[DD-RSH-CAM] tetragonal TiBaO3 [P4mm, tetragonal], Cr_i defect (remark: the perfect host is probably unstable at 0 K; a lower state may be missing; this method missed its lab check on levels): ZPL energy for electron capture by the +3 charge state = 2.62 eV, structural relaxation energy after a defect of charge +3 captures an electron = 1.19 eV, average phonon energy ⟨ħω⟩ for electron trapping at a defect of charge +3 = 83 meV, lower limit on the Huang–Rhys factor for electron capture by a center of charge +3 = 14.3, classical barrier for nonradiative electron capture in the +3 charge state = 0.43 eV, PL peak position for radiative electron capture by the +3 charge state = 1.44 eV
[r²SCAN on HSE06 geometries] monoclinic Ga2O3, Fe_Ga–H_i complex, charge +1, spin 5/2, on the Ga site with 6 O at a mean 2.00 Å, about Cs symmetry, nucleus: Ga with 6 O at 1.93 to 2.08 Å, 3.06 Å from the atom with the most spin, mean of 2 alike (remark: the isotropic part lacks core polarization; in a test radical the isotropic part was over 25% off the all-electron value): isotropic hyperfine parameter a(⁶⁹Ga) = 4.91 MHz, ⁶⁹Ga anisotropic hyperfine parameter b (A∥ = a + 2b) = 0.75 MHz
[transition-state theory on rev-vdW-DF2//r²SCAN+rVV10] methylated a-SiO2 slab modeling SiOCH, bearing 2.8 Si-CH3 groups and 1.4 OH groups per nm², reaction C-H* + RuO4 → C-(RuO4·H)* at a full inhibitor layer of HCOOH (bound by HCOOH + OH* → CHO2* + H2O; 1.4 per nm²), less one molecule per cell,, surface cell area 1.45 nm², p = 10 Pa (remark: not checked against measurements; one patch of a glass that a learned potential made; the product can fall back, so it assumes a further step that takes 1 s; the slab may have a lower form; with estimated vibrations): lg(r_net / s⁻¹) per site, competing pathways excluded, T = 150 °C = -9.4, lg(r_net / s⁻¹) per site, competing pathways excluded, T = 250 °C = -8.1, lg(r_net / s⁻¹) per site, competing pathways excluded, T = 350 °C = -8.7
[LAK on r²SCAN geometries] low-density a-InGaZnO4 (ρ = 5.24 g/cm³), O atom (bonded to 2 Ga and 1 Zn at 1.84 to 1.98 Å), defect-free, melt-quenched sample 3 (remark: such values missed their lab check; a learned potential made the glass): ¹⁷O quadrupolar coupling constant C_Q = 4.84 MHz
[ωB97M-V//PBE0-D3(BJ)] the gas-phase reaction TeH(iBu) → TeH2 + Me2C=CH2 (remark: not checked against measurements): ΔrH(298 K) = 73.4 kJ/mol, ΔrG (298 K, 1 bar) = 29 kJ/mol, ΔrG (500 K, 1 bar) = -2 kJ/mol, ΔrG (700 K, 1 bar) = -33 kJ/mol
[r²SCAN-D4/SMD//B3LYP-D4] hydrolytic Si–N scission by the acid H3O⁺(aq) in a Si(NH2)3-N(SiH3)2 cluster representing silicon nitride, 3 added explicit waters, c(etchant) = 1 mol/L, along the associative path (remark: this method missed its lab check; probably overstates the barrier, as another protonated group would leave first; ωB97M-V's Si-N barriers are far below those from measured etch rates): maximum Gibbs energy rise from the reactants or any minimum to a later transition state at 25 °C = 70.3 kJ/mol, log10 of the Eyring rate constant per bond (s⁻¹) at 25 °C and 1 M etchant = 0.5
[r2SCAN meta-GGA] threefold-coordinated Si atom (O_3≡Si•) near the interface of SiO2 on Si(001) (model 2), 2.6 Å into the amorphous SiO2 from interface 1, total charge 0, reaction: Si-H + HF → Si-F + H2 (remark: one path at one site in one model; not checked against measurements): activation energy of the forward reaction = 1.52 eV, reverse activation energy = 2.78 eV, ΔE = E_final − E_initial = -1.27 eV
[r²SCAN+rVV10//rev-vdW-DF2] the reaction cyclo[C(CHCH2)CHCH(O)CHCHCH]* → cyclo[C(CCH2)CHCH(O)CHCHCH]* + H* on Mo(111) (remark: not checked against measurements): energy change of the surface reaction, each species adsorbed on its own = 0.10 eV
[one-shot HSE06 on r²SCAN+rVV10 orbitals and geometries] vacuum-separated HfO2 (010) slab containing 6 cation layers and constructed from the monoclinic structure (space group P21/c), clean film held at -1.5% biaxial lattice strain (remark: this method missed its lab check; the k-mesh can miss a band edge): ionization energy from the bulk VBM averaged over both surfaces = 9.18 eV
[r²SCAN+rVV10] one HF molecule on free-standing monolayer 1H-WS2 with two S vacancies, one in each face and as close as they can be (remark: r2SCAN+rVV10 missed its lab check on the few such cases measured; one such state, which may not be the lowest): energy relative to the free gas (dissociated and chemisorbed) = -0.84 eV
[r2SCAN meta-GGA] cubic Si [Fd-3m, cubic], tensile axis ∥ [110], all other σij = 0: d(Si–Si) (most elongated Si–Si bond, tensile strain ε = 0%) = 2.356 Å, d(Si–Si) (most elongated Si–Si bond, tensile strain ε = 1%) = 2.365 Å, d(Si–Si) (most elongated Si–Si bond, tensile strain ε = 2.5%) = 2.378 Å, d(Si–Si) (most elongated Si–Si bond, tensile strain ε = 5%) = 2.403 Å, d(Si–Si) (most elongated Si–Si bond, tensile strain ε = 7.5%) = 2.429 Å, d(Si–Si) (most elongated Si–Si bond, tensile strain ε = 10%) = 2.456 Å
[r²SCAN+rVV10//rev-vdW-DF2] SiI4/CoSi2(111) (Si-terminated) (remark: the same calculation in rev-vdW-DF2 missed its lab check): adsorption energy E_ads (negative = bound) = -0.72 eV, E_f [HI(g)/SiH4(g)/H2(g) reference] = -3.47 eV
[DFT (PBEsol)] polar orthorhombic (Pca21) ZrO2 with Ca on 3.12% of the cation sites and Mo on 3.12% of the cation sites, stress-free, one quasi-random Zr30CaMoO64 cell (remark: not checked against measurements): Hill bulk modulus, BH = 190 GPa, arithmetic mean of the Voigt and Reuss shear moduli = 98 GPa
[LAK ΔSCF on r²SCAN geometries] In2O3 in the amorphous phase, In atom (neighbours O at 2.08, 2.09, 2.12, 2.20 and 2.46 Å; nearest metal In at 3.26 Å; 3.09 Å from the defect) at interstitial H (charge +1; as a hydroxyl; nearest metals In at 2.9 Å, In at 2.9 Å, In at 2.9 Å, In at 3.1 Å and In at 3.1 Å) (remark: not checked against measurements; a learned potential made the glass; without the cell's charged background, about 0.2 eV higher per unit of positive charge): In 3d core-level shift (CLS) from the mean In binding energy in the pristine film = 0.27 eV
[rev-vdW-DF2] an adlayer of dmbd on Al-terminated RuAl(100), 1.61 nm² cell, dmbd: 2,3-dimethylbutadiene (remark: a forced packing, past saturation): φ (coverage 3.7 nm⁻²) = 3.84 eV, mean atoms-in-molecules (Bader) net charge per adsorbate at 3.7 per square nanometre = -1.16 e, φ (coverage 4.3 nm⁻²) = 3.94 eV, mean atoms-in-molecules (Bader) net charge per adsorbate at 4.3 per square nanometre = -1.30 e
[r²SCAN+rVV10] ferroelectric Pca2_1 HfO2(001) film sandwiched between Ti-terminated TiN(111) electrodes under short-circuit conditions, single-domain slab with 4 cation planes, rock-salt-structured TiN strained to match it, abrupt contacts, P = 0 for cubic fluorite (remark: not checked against measurements; rough, as the film has no bulk-like middle): bulk-normalized out-of-plane polarization at the film's midplane = 102 %
[RPBE] coherently strained Pb on Zr(0001) (remark: the same calculation in r2SCAN+rVV10 missed its lab check on wetting; the slab's magnetism may be an artefact; a layer relaxed to another structure in this method): film growth energy per atom for monolayer 3, referenced to the relaxed bulk metal = 0.09 eV
[HSE06 on r²SCAN geometries] amorphous In-Zn oxide (In:Zn = 1:3), Zn atom (bonded to 4 O; 3.61 Å from the defect) at an O vacancy holding one H (charge -1; as H on metal; the missing O was bonded to 1 In and 3 Zn; nearest metals Zn at 1.9 Å, Zn at 2.0 Å, Zn at 2.1 Å, In at 2.1 Å and Zn at 3.0 Å) (remark: such values missed their lab check; a learned potential made the glass; it may ionize in a larger cell; metals trap two of the electrons, and in HSE06 such forms are almost never as stable as charge +1; the sign means little, as η is near 1): ⁶⁷Zn C_Q = 15.7 MHz
[r²SCAN-D4//ωB97X-D3(BJ)] gaseous ZrCpMe3, name: (cyclopentadienyl)trimethylzirconium (remark: not checked against measurements): ionization energy without geometry relaxation = 8.29 eV, adiabatic ionization energy (AIE) = 7.92 eV, adiabatic electron affinity = 0.11 eV, VDE of the anion = 0.65 eV
[ωB97M-V//r²SCAN+rVV10] bulk Al2O3 [R-3c], etch reaction 1/2 Al2O3(s) + 3 HCl(g) + CO(g) → AlCl3(CO)(g) + 1.5 H2O(g) (remark: only r2SCAN+rVV10 has a lab check's verdict): overall reaction energy, normalized per atom removed = 1.13 eV
[dielectric-dependent range-separated hybrid r²SCAN] an adatom of Si on free-standing monolayer 2H-MoSe2: lowest-energy charge state for a mid-gap Fermi level = 0.00 e, most positive stable charge state = 2 e, lowest stable charge state = 0.00 e
[r²SCAN-D4//ωB97X-D3(BJ)] SiH3⁺ + Si(SiH3)2 + 2e⁻ fragmentation channel of gas-phase Si(SiH3)3 under electron impact (remark: not checked against measurements): 0 K thermochemical limit for the reaction = 11.16 eV
[r²SCAN+rVV10] freestanding ZrO2 membrane with (111) faces and 10 cation layers, derived from the polar oIII polymorph (Pca2_1), bulk P ∥ c, clean slab (remark: not checked against measurements): polar displacement in the middle of the film as a fraction of the bulk value, along the bulk displacement direction = 71 %, in-plane polar displacement of cations relative to anions at the film centre (magnitude) = 0.212 Å, relative cation–anion displacement at the centre of the film (positive for cations shifted towards the positive surface) = 0.060 Å
[PBE0-D3(BJ)//ωB97X-D3(BJ)] gaseous TaCl3Br, name: bromotrichlorotantalum (remark: not checked against measurements; a ground state's spin is unsure): adiabatic electron affinity = 1.87 eV, VDE of the anion = 2.29 eV
[HSE06 hybrid DFT] zinc-blende SiGe [F-43m], P on Si's site next to interstitial H, an ordered alloy, in its lowest form at each charge (remark: not checked against measurements): hydrostatic strain-induced shift in formation energy for charge state q = 0 at ΔV/V = -1.5% = 10 meV, hydrostatic strain-induced shift in formation energy for charge state q = 0 at ΔV/V = +1.5% = -13 meV, formation energy relative to the unstrained crystal at -2% biaxial strain in the (001) plane, most stable orientation, defect charge 0 = 7 meV, formation energy relative to the unstrained crystal at +2% biaxial strain in the (001) plane, most stable orientation, defect charge 0 = -32 meV, formation enthalpy change of the defect in charge state 0 with uniaxial loading along [110] to -1% strain, preferred orientation = -7 meV, formation enthalpy change of the defect in charge state 0 with uniaxial loading along [110] to +1% strain, preferred orientation = -17 meV
[r²SCAN+rVV10] polar Pca2₁ phase of Hf0.5Zr0.5O2 with 6.25 cat.% La and compensating vacancies on 1.56% of O sites, coherent with the (111) plane of the polar phase at +2% biaxial strain, in its own most stable orientation, one SQS supercell (Hf15Zr15La2O63) (remark: not checked against measurements): minimum pseudocubic lattice parameter = 5.109 Å, middle pseudocubic lattice parameter = 5.141 Å, longest pseudocubic lattice constant = 5.323 Å
[transition-state theory with Eckart tunneling on PBE0-D3(BJ)//ωB97X-D3(BJ)] gas-phase insertion pathway from SiH2(CH3)2 + SiH2 to CH3SiH(CH3)SiH3 (remark: the same calculation in ωB97M-V missed its lab check on rates; in ωB97M-V at 300 °C it's limited by collisions, so only an upper bound; a lower saddle may exist; overstated, as the saddle lies below the reactants; may be far slower at low pressure): log10 of the high-pressure-limit rate constant (cm³ molecule⁻¹ s⁻¹) at 100 °C = -9.3, log10 of the high-pressure-limit rate constant (cm³ molecule⁻¹ s⁻¹) at 200 °C = -9.3, log10 of the high-pressure-limit rate constant (cm³ molecule⁻¹ s⁻¹) at 300 °C = -9.2, log10 of the high-pressure-limit rate constant (cm³ molecule⁻¹ s⁻¹) at 400 °C = -9.2
[ωB97X-D3(BJ)] gaseous TiCl4(CO)⁻, doublet, anion of: carbonyltetrachlorotitanium: stockholder (Hirshfeld) charge on Ti = 0.22 e, lowest Hirshfeld partial charge on any Cl atom = -0.34 e, most positive stockholder (Hirshfeld) charge of any Cl atom = -0.31 e, carbonyl ligand Hirshfeld charge q(CO) = 0.05 e, Hirshfeld spin population on the Ti atom = 0.87, per-atom Cl Hirshfeld spin population = 0.03
[a collision-limit estimate on ωB97M-V//PBE0-D3(BJ)] gas-phase reaction SiEt(OMe)3 → SiEt(OMe)2 + OMe (remark: not checked against measurements): log10 of the upper-bound first-order rate constant (s⁻¹) in the high-pressure limit at 200 °C = -37.0, log10 of the upper-bound first-order rate constant (s⁻¹) in the high-pressure limit at 300 °C = -27.1, log10 of the upper-bound first-order rate constant (s⁻¹) in the high-pressure limit at 400 °C = -20.2
[ωB97M-V//ωB97X-D3(BJ)] gaseous AsCl(NHMe), name: chloro(methylamido)arsenic (remark: not checked against measurements): adiabatic ionization energy (AIE) = 7.05 eV
[PBEsol on r²SCAN geometries] WN [Pm-3m], interstitial Al (remark: not checked against measurements): solution energy of Al relative to bulk Al = -1.60 eV
[transition-state theory on r²SCAN+rVV10] bare W(110), tetrakis(tert-butoxo)hafnium adsorbed on a full inhibitor layer of acetylacetone (enol) (bound by Hacac → C5H7O2* + ½ H2; 2.7 per nm²), less one molecule per cell,, 1.48 nm² cell (remark: not checked against measurements; with estimated vibrations): Arrhenius Ea for molecular desorption at 250 °C = 0.96 eV, log10 of the attempt frequency for molecular desorption in s⁻¹ at 250 °C = 20.8, log10(k_des/s⁻¹) for molecular desorption at 150 °C = 9.3, log10(k_des/s⁻¹) for molecular desorption at 250 °C = 11.6, log10(k_des/s⁻¹) for molecular desorption at 350 °C = 13.0